Calculated properties

formula  space group  system  functional  remark  result
amorphous SiO2  -  reaction Si-O + NH3 → Si-NH2 + H-O of one molecule with one Si-O bond, at one 1.65 Å bond picked for a low transition state and for a low product, with the attacked Si bonded to 4 O, and the leaving O to 2 Si at an angle of 157° to the bond, in the product  r²SCAN+rVV10  a learned potential made the glass  Si–O distance (attacked atom to leaving atom) 2.94 Å; distance from the molecule-derived N to the attacked Si site 1.73 Å; N(molecule)–H(transferred) distance 1.61 Å; d(O_leaving–H_transferred) 1.00 Å
reaction Al(CH3CH(CH2)CH3)2(Cp)* → Al(CH3CH(CH2)CH3)2* + (Cp)* on Al-terminated γ-TiAl(110)  -  -  r²SCAN+rVV10//rev-vdW-DF2  the same calculation in rev-vdW-DF2 missed its lab check; no saddle was found on the path; the slab's lower magnetic state isn't used; the top lies below the separated reactants or products  Ea along the proposed path (from the adsorbed reactant) -0.02 eV; E_max of the proposed path vs. gas-phase reactant -0.98 eV
isolated Si⁰–Bi⁰ atom pair  -  lowest electronic state found, relative to the separate atoms  scalar-relativistic MP2  not checked against measurements; lacks spin-orbit coupling, which matters here  two-body interaction energy at 1 Å separation 145.5 eV; two-body interaction energy at 1.1 Å separation 94.76 eV; two-body interaction energy at 1.2 Å separation 62.71 eV; two-body interaction energy at 1.3 Å separation 41.68 eV; two-body interaction energy at 1.4 Å separation 27.42 eV; two-body interaction energy at 1.5 Å separation 17.56 eV
silicon (100)-(2×1) with a single hydrogen on each dimer atom  -  etch step (*Si)2(*SiH)GeF + HF(g) → (*Si)2GeF2 + *SiH2 (HF breaking the Ge-Si dimer bond; Ge in place of the reacting Si atom), 1.18 nm² cell  transition-state theory on ωB97M-V//r²SCAN+rVV10  r2SCAN+rVV10 missed its lab check on barriers  log10 of the rate per vacant site in s⁻¹ for barrier crossing from the gas phase, 1 Torr and 25 °C -17.7; log10 of the rate per vacant site in s⁻¹ for barrier crossing from the gas phase, 1 Torr and 250 °C -8.8; log10 of the rate per vacant site in s⁻¹ for barrier crossing from the gas phase, 1 Torr and 600 °C -3.9; log10 of the first-order rate constant in s⁻¹ for reaction of the adsorbed reactant at 25 °C -15.0; log10 of the first-order rate constant in s⁻¹ for reaction of the adsorbed reactant at 250 °C -3.1; log10 of the first-order rate constant in s⁻¹ for reaction of the adsorbed reactant at 600 °C 3.2
[Mn(C4H4O6)(H2O)3] dissolved in water  -  octahedral, sextet, ligand bound by 1 alcohol OH and 2 carboxyl O, protonated at alcohol O and coordinated alcohol O; ligand, in any protonation state: L-tartrate  B3LYP-D4/C-PCM with 12 explicit outer waters  -  avg. d(Mn–O_carboxyl) 2.175 Å; mean bond length from Mn to the ligand's alcohol OH 2.271 Å; mean manganese–oxygen distance for inner-sphere water ligands 2.230 Å; number of H-bonds donated to outer-shell waters 7; number of HOH···solute hydrogen bonds from the outer waters 8
bare rutile SnO2(110)  -  ordered monolayer of the thiol C12H26S (R-SH → RS* + H*, R = dodecyl, H* on a surface anion)  rev-vdW-DF2  this kind of calculation missed its lab check; sensitive to the slab's thickness; at one density or more, the slab's gap closes, so charge may pass between its sides  most stable coverage by energy per molecule (among 2.33, 3.11 and 4.66) 2.33 molecules/nm²
amorphous InGaZnO4 (a-InGaZnO4)  -  O atom (bonded to 1 In, 1 Ga and 1 Zn; to 2 In and 1 Ga without the defect; 3.29 Å from the defect) at an O vacancy (charge +2; the missing O was bonded to 3 In and 1 Zn; nearest metals Zn at 1.7 Å, In at 2.2 Å, In at 2.3 Å, Ga at 3.1 Å and Ga at 3.3 Å)  HSE06 on r²SCAN geometries  such values missed their lab check; a learned potential made the glass; includes a lasting rearrangement of the glass  oxygen-17 quadrupolar coupling C_Q 5.03 MHz
the aqueous cleavage of the Si-O bond of Si(CH3)(OH)2-OSiH3 (a cluster model of a low-k organosilicate) by water (helped by H2PO4⁻)  -  3 further explicit waters, etchant at 1 mol/L, associative path  B3LYP-D4/C-PCM  this method missed its lab check  Gibbs free energy increase at 25 °C between the two points that define the ωB97M-V barrier 87.0 kJ/mol
diarsenic triselenide (As2Se3)  C2/m  Si at an interstitial site (Si_i), with the pure elements as reservoirs  HSE06  a lower state may be missing; not checked against measurements  formation energy for EF in the middle of the band gap 0.30 eV; defect charge state q (EF at midgap) 2 e; formation energy E_f of the defect with charge +4 for a Fermi level at the top of the valence band -0.90 eV; formation energy E_f of the defect with charge +2 for a Fermi level at the top of the valence band -0.72 eV; formation energy E_f of the defect with charge 0 for a Fermi level at the top of the valence band 0.84 eV
dissociative ionization of gaseous Hf(SH)3 by electron impact to give Hf(SH)2 + SH⁺ + 2 e⁻  -  -  r²SCAN-D4//ωB97X-D3(BJ)  not checked against measurements  0 K thermochemical threshold energy 14.50 eV
gas-phase ligand-exchange reaction RhCl3 + AlH(CH3)2 → RhHCl2 + Al(CH3)2Cl  -  -  PW6B95-D3(BJ)//ωB97X-D3(BJ)  not checked against measurements; a ground state's spin is unsure  enthalpy of reaction at 298 K -188.7 kJ/mol
PbBr2 sublimation as Pb2Br4 vapor (2 formula units per gas molecule)  -  chain structure, space group Pnma, 4 formula units per primitive cell  rev-vdW-DF2  this method missed its lab check on differences between like compounds; probably too high, as the crystal has no thermal expansion or disorder; the crystal's vibrations may need more k-points  ΔS_sub(298 K, 1 bar) 212 J/(mol K)
the gas-phase silylation CrO2Cl2 + Si2H6 → CrO2(SiH3)Cl + SiH3Cl  -  -  ωB97M-V//ωB97X-D3(BJ)  not checked against measurements; a species has a lower, rearranged form  enthalpy of reaction at 298 K -71.6 kJ/mol; reaction Gibbs free energy (T = 100 °C, p = 1 bar) -77.7 kJ/mol; reaction Gibbs free energy (T = 200 °C, p = 1 bar) -78.9 kJ/mol; reaction Gibbs free energy (T = 300 °C, p = 1 bar) -79.9 kJ/mol; reaction Gibbs free energy (T = 400 °C, p = 1 bar) -80.9 kJ/mol
gas-phase oxidative addition Ru(chd)(CO)2 + HCl → RuH(chd)Cl(CO)2  -  chd: 1,3-cyclohexadiene  transition-state theory with Eckart tunneling on PW6B95-D3(BJ)//ωB97X-D3(BJ)  the same calculation in ωB97M-V missed its lab check on rates; part of the path wasn't followed, so the barrier may be higher; a lower saddle may exist; overstated, as the saddle lies below the reactants; may be far slower at low pressure  log10 k_HPL at 100 °C (k in cm³/molecule/s) -11.8; log10 k_HPL at 200 °C (k in cm³/molecule/s) -12.2; log10 k_HPL at 300 °C (k in cm³/molecule/s) -12.4; log10 k_HPL at 400 °C (k in cm³/molecule/s) -12.5
one F atom replacing one O atom in amorphous In-Ga-Zn oxide (In:Ga:Zn atomic ratio 1:1:4)  -  at an O site originally bonded to Ga at 1.84 Å, Zn at 1.99 Å, In at 2.18 Å, Zn at 2.25 Å, Fermi level at the conduction band minimum, against ½F2 and ½O2  HSE06  a learned potential made the glass; not checked against measurements; one site in one model; in a larger cell the conduction band may take its electrons  formation energy at charge -1 0.17 eV
4H-SiC  P63mc  Cr on Si's site, 4H polytype, charge -2, spin 2, on the quasi-cubic site of Si, about C3v symmetry, nucleus: Si with 4 C at 1.81 to 1.90 Å, 3.08 Å from the atom with the most spin, mean of 6 alike  HSE06  the isotropic part lacks core polarization  ²⁹Si isotropic hf coupling (Axx + Ayy + Azz)/3 -10.3 MHz; ²⁹Si dipolar hyperfine coupling T (A∥ = a_iso + 2T) -0.43 MHz
a-Al2O3 with a surface OH coverage of 7.2 per nm²  -  reaction [C5H9O2]* + Mo(CO)6 → [C5H9O2]Mo(CO)5* + CO at a full inhibitor layer of pivalic acid (bound by tBuCOOH + OH* → C5H9O2* + H2O; 3.6 per nm²), 1.11 nm² cell  r²SCAN+rVV10  one patch of a glass that a learned potential made; the slab has a lower form  Mo–O distance between the reacting atoms in the transition state 3.26 Å; Mo–C distance between the reacting atoms in the transition state 3.15 Å
Ga-doped polar orthorhombic Hf0.5Zr0.5O2 (Pca2₁) with Ga on 6.25% of cation sites and charge-compensating vacancies on 1.56% of O sites  -  (001) film at -3% biaxial strain, one quasi-random Hf15Zr15Ga2O63 cell, uniform polarization reversal with the polar and spacer layers swapping roles  r²SCAN+rVV10  not checked against measurements  polarization switching barrier 57.0 meV per formula unit; energy of the polarization-reversed state with respect to the starting state, for a fixed dopant arrangement 32.3 meV per formula unit; spontaneous polarisation along c, taken as half the switched charge 54.7 μC cm⁻²
amorphous ternary oxide containing indium and zinc in a mole ratio of 5 to 1  -  In atom (bonded to 5 O at 2.03 to 2.43 Å), defect-free, quenched sample 1  r²SCAN with semicore states  such values missed their lab check, which had only other elements; a learned potential made the glass  ¹¹⁵In C_Q 253 MHz
the aqueous equilibrium [Ta(O2)(OH)3(H2O)2] + H2O2 ⇌ [Ta(O2)2(OH)(H2O)3] + H2O  -  ligand, in any protonation state: peroxide  DLPNO-CCSD(T)/CBS//B3LYP-D4 plus ωB97M-V/SMD solvation with no outer waters  not checked against measurements, and ωB97M-V/SMD's mean absolute error on binding constants is 8.1 log units  log Keq at 25 °C 2.1
AlN(10-10) surface with each top-layer Al capped by one NH2 and each top-layer N by one H  -  band of the N-H stretch of weakly hydrogen-bonded NH bonded to three Al (one mode per cell) at the reacting site after the step N-H* + SiMe3(NMe2) → N-SiMe3* + HNMe2, 0.9 nm² cell  rev-vdW-DF2  the product may have lower forms  harmonic normal-mode frequency 3274 cm-1
S* on clean Rh(111)  -  coverage 1.01 per nm²  RPBE  the same calculation in r2SCAN+rVV10 missed its lab check  Ead (negative values indicate attraction to the surface) -5.01 eV
bare W(110)  -  surface W atom (bonded to 10 W, and to C of the adsorbate; level with the adsorbate-free surface's top heavy atom; one of 2 alike) beside reacted InMe3 (split into CH3In (on W) and 2 × CH3 (on W)), coverage 0.88 per nm²  RPBE ΔSCF on r²SCAN+rVV10 geometries  its lab check passed, but had no case like this; other products may be lower  W 4f7/2 binding energy (referenced to the Fermi level, calibrated to one measured line) 31.20 eV; tungsten 4f7/2 core-electron binding energy shift (ΔCEBE) from the same level in the substrate -0.20 eV
isolated Ru⁰–Pt⁰ atom pair  -  lowest electronic state found, relative to the separate atoms  scalar-relativistic LDA  not checked against measurements; lacks spin-orbit coupling, which matters here  two-body interaction energy at 1.8 Å separation -1.122 eV; two-body interaction energy at 2 Å separation -4.483 eV; two-body interaction energy at 2.2 Å separation -5.334 eV